NdIrSb in I4₁md was studied in MS-B86bl (remark: doubtful: it includes the strain energy of another functional's geometry), where its formation energy equals -0.8 eV atom⁻¹.
Ta2Sn3S10 in P-3m1 was studied in r2SCAN+D3(BJ), where its formation energy equals -0.8 eV atom⁻¹.
Within LDA, YSc₂As₃ in I4/mmm (remark: doubtful: it includes the strain energy of another functional's geometry) is found to have a formation energy of -1.4 eV atom⁻¹.
Mn₂Co₅Si in Pbam was studied in vdW-DF2 (remark: doubtful: it includes the strain energy of another functional's geometry), where its formation energy equals 0.0 eV atom⁻¹.
Sc₂MnCdC in P4/mmm was studied in GAM, where its formation energy equals -0.1 eV atom⁻¹.
ordered Zr₀.₅Ti₀.₅NiSi in P4̄m2 was studied in PBEsol, where its formation energy equals -0.8 eV atom⁻¹.
Cu₇Au₂ in P3̄1m was studied in r²SCAN, where its formation energy equals 0.0 eV atom⁻¹.
FePt₂ in I4₁/amd was studied in r²SCAN (remark: not the ground state; doubtful: it includes the strain energy of another functional's geometry), where its formation energy equals -0.3 eV atom⁻¹.
Zn₇CuO₈ in P4/mmm was studied in HSE06, where its formation energy equals -1.3 eV atom⁻¹.
Within MACE-MPA-0 (machine-learned potential), TiNi₆Ge₆ in P6/mmm is found to have a formation energy of -0.3 eV atom⁻¹.
Hf₃AlP in Cmcm was studied in PBEsol, where its formation energy equals -0.7 eV atom⁻¹.
Within r2SCAN-L, TaNb2WSe8 in P-6m2 (remark: doubtful: it includes the strain energy of another functional's geometry) is found to have a formation energy of -0.8 eV atom⁻¹.